First-principles data

Calculations on half-Heusler lithium zinc arsenide (F$\bar{4}$3m) with r2SCAN yield a bulk-to-shear modulus ratio of 1.30, a longitudinal elastic wave velocity (v$_{l}$) of 5.10 km s⁻¹, a S-wave velocity V$_{S}$ of 3.14 km s⁻¹, a Debye-averaged speed of sound of 3.47 km s⁻¹, a θ$_{D}$ of 400 K and a glass limit of κ$_{lat}$ of 0.95 W/m-K.
With r2SCAN + spin-orbit coupling, we obtain for Cs$_{2}$ThS$_{3}$ (C2/m) a spin-orbit-induced spin splitting in the valence band of 0.00 meV, a linear spin-splitting coefficient for holes of 0.00 eV Å, a SOC-induced conduction-band spin splitting of 0.00 meV and a conduction-band spin-splitting coefficient α of 0.00 eV Å.
Calculations on Zn$_{7}$Al$_{2}$ (P$\bar{3}$1m) with r2SCAN (remark: metallic, and in good metals electrons carry most of the heat) yield a bulk-to-shear modulus ratio of 3.21, a longitudinal elastic wave velocity (v$_{l}$) of 4.43 km s⁻¹, a S-wave velocity V$_{S}$ of 2.08 km s⁻¹, a Debye-averaged speed of sound of 2.34 km s⁻¹, a θ$_{D}$ of 284 K and a glass limit of κ$_{lat}$ of 0.79 W/m-K.
Calculations on Rb$_{2}$CaYbBi$_{2}$ (P$\bar{4}$m2) with r2SCAN+rVV10 yield a density-of-states mass of conduction electrons of 0.48 mₑ, a N$_{c}$ at 300 K of 8.3e+18 per cm³, a gap to the next-higher conduction band of 0.75 eV and a valence-band separation E$_{v1}$ − E$_{v2}$ of 0.00 eV.
With r2SCAN, we obtain for Ca$_{2}$Pt$_{2}$In (Immm) a single-crystal elastic constant C44 of 22.6 GPa, a single-crystal elastic constant C55 of 31.0 GPa and a single-crystal elastic constant C66 of 44.6 GPa.
Calculations on C$_{19}$H$_{15}$FO$_{2}$ (P$\bar{1}$) with r2SCAN+rVV10 shifted to the HSE06 gap yield an optical absorption edge at 1 μm⁻¹ (direct transitions only) of 3.57 eV, a calculated E$_{onset}$ − E$_{g}$ of 0.01 eV, an optical absorption edge at 10 μm⁻¹ (direct transitions only) of 4.04 eV, a 589 nm absorption coefficient due to k-conserving transitions of 0.00 per μm and a photovoltaic efficiency limit of a 0.5 μm film from direct optical transitions of 0.9 %.
With r2SCAN, we obtain for Zr$_{2}$RhGa$_{3}$ (Cm) a K$_{0}$ of 136 GPa.
With r2SCAN+U, we obtain for SrCaMn$_{2}$O$_{6}$ (I$\bar{4}$2m) an energy above the ground-state hull of 44 meV per atom and a D$_{calc}$ of 5.20 g/cc.
With r2SCAN, we obtain for RuRh6Pt (P4/mmm) an absorption cross section per unit volume of a small sphere in water from 400 to 700 nm of 6.3 μm²/μm³ and an absorption cross section per unit volume of a small sphere in water from 700 to 1350 nm of 1.4 μm²/μm³.
Calculations on Pd$_{2}$RhTe$_{6}$ (C2/m) with r2SCAN+rVV10 yield an average Bader volume of Pd of 18.0 Å^3, an average Bader volume of Rh of 17.8 Å^3 and an average Bader volume of Te of 31.2 Å^3.
Calculations on CsLaCl$_{4}$ (Pnma) with r2SCAN+rVV10 yield an average volume per atom of 29.0 Å^3/atom.
With r2SCAN, we obtain for Ba$_{2}$RhF$_{8}$ (C2/m) a NN Rh–F separation of 1.88 Å and a NN Ba–F separation of 2.55 Å.